| formula | space group | system | method | average distance between the defect Si atom and 3 neighboring Si atoms [Å] | net μ_spin [μB] |
|---|---|---|---|---|---|
| 4H-silicon carbide | P63mc | silicon-on-carbon antisite defect complexed with substitutional vanadium on the silicon site, 4H phase, +1 charge state, C_3v configuration | DFT (r2SCAN) | 2.197 | 0 |